DFT results

When the elementary step CH3N* + * → CH2N* + H* on Mo5Si3(110) with Si termination is calculated with RPBE//rev-vdW-DF2 (remark: not checked against measurements), the reaction energy relative to isolated adsorbed species, without coadsorbate interactions is 0.39 eV.